DFT results

| crystal | case | functional | remark | result |
|---|---|---|---|---|
| fluorinated monoclinic HfO2(-111), with 18.3 F per nm² | C atom (bonded to 3 H and N; 1.7 Å above the adsorbate-free surface's top heavy atom) of intact adsorbed HfCp(NMe2)3, coverage 0.76 per nm² | HSE06 ΔSCF on r2SCAN+rVV10 geometries | not checked against measurements; the surface is metastable, as it has a lower form; a bond of the surface opens | core-level C 1s binding-energy shift (relative to C bonded to 3 H and N in gaseous HfCp(NMe2)3) 0.74 eV |
| clean α-Al<sub>2</sub>O<sub>3</sub>(1-102) surface | C atom (bonded to H and 2 C) of intact adsorbed acetylacetone (enol), coverage 0.82 per nm² | PBEsol ΔSCF on r2SCAN+rVV10 geometries | not checked against measurements; at best metastable, as a reacted form is lower | core-level C 1s binding-energy shift (relative to C bonded to H and 2 C in gaseous Hacac) 0.61 eV |
| (101) face of alpha-cristobalite SiO<sub>2</sub> carrying 4.9 hydroxyls per square nanometre as single silanols | C atom (in C3NiO3; bonded to O and Ni; one of 3 alike) of the adsorbed product of the step Ni(CO)4 → Ni(CO)3* + CO, coverage 0.61 per nm² | r2SCAN ΔSCF on r2SCAN+rVV10 geometries | not checked against measurements; the product may have lower forms; less sure, as electrons probably drifted into a level that the hole pulls down | core-level C 1s binding-energy shift (relative to C bonded to O and Ni in gaseous Ni(CO)4) -1.12 eV; final-state (screening) part of the C 1s shift (relative to C bonded to O and Ni in gaseous Ni(CO)4) -0.76 eV |